Simulation summary

rearranged form of amorphous Si3N4 with NH2 and NH, one impact of a neutral 25 eV He atom, incident along the normal, aimed at a point 0.1 Å from the highest Si atom, on a line that passes 0.60 Å from H 0.7 Å above the top and 0.66 Å from N at the top, slab at 0 K | r²SCAN molecular dynamics (remark: not checked against measurements; a longer run might end differently; one trajectory, not a mean; a learned potential made the glass) | number of broken bonds remaining in the slab 0.00